First-principles data

1. clean TiN(100) surface, reaction [C6H5O]* + MoCl5 → Cl* + [C6H5O]MoCl4 at a full inhibitor layer of phenol (bound by phenol → C6H5O* + ½ H2; 5.6 per nm²), lateral cell area: 1.78 nm²: rev-vdW-DF2//r2SCAN+rVV10 (remark: not checked against measurements; from a constrained structure, not a true saddle; its electronic state is in doubt; the adsorbed precursor is ionized, so this holds only at about one per cell) activation barrier (from the adsorbed state) 6.34 eV
2. OH-terminated amorphous HfO2 (6.7 OH nm⁻²), reaction O-[C4H12NSi]* + Hf(OiPr)4 → O-Hf(OiPr)3* + [C4H12NSi]OiPr (Hf(OiPr)4 = tetraisopropoxohafnium) at a full inhibitor layer of bis(dimethylamino)dimethylsilane (bound by SiMe2(NMe2)2 + H* → SiC4H12N* + C2H7N; 1.7 per nm²), less one molecule per cell,, lateral cell area: 1.19 nm²: ωB97M-V//r2SCAN+rVV10 (remark: not checked against measurements; crowded by its periodic images; one patch of a glass that a learned potential made) activation barrier (from the adsorbed state) 1.48 eV
3. Cl-terminated α-cristobalite SiO2(101) (4.9 Cl/nm²), reaction Cl* + Hf(MeCp)2Me(OMe) → OMe* + Hf(MeCp)2MeCl (Hf(MeCp)2Me(OMe) = methoxo(methyl)bis(methylcyclopentadienyl)hafnium), lateral cell area: 1.63 nm²: HSE06-D3(BJ)//r2SCAN+rVV10 (remark: r2SCAN+rVV10 missed its lab check on barriers; a higher saddle may lie on the way; an unconfirmed saddle) activation barrier (from the adsorbed state) 0.91 eV, transition-state energy (relative to the separated reactants) 0.17 eV
4. OH/H-terminated Si(100)-(2×1) (one of each per dimer, all OH on the same side of the dimer row), reaction O-H* + MoCl5 → O-MoCl4* + HCl at a full inhibitor layer of (dimethylamino)trimethylsilane (bound by SiMe3(NMe2) + H* → SiC3H9* + C2H7N; 3.4 per nm²), less one molecule per cell,, lateral cell area: 1.18 nm²: r2SCAN+rVV10 (remark: not checked against measurements; an electron may have moved between the precursor and the surface; its electronic state is in doubt) activation barrier (from the adsorbed state) 1.43 eV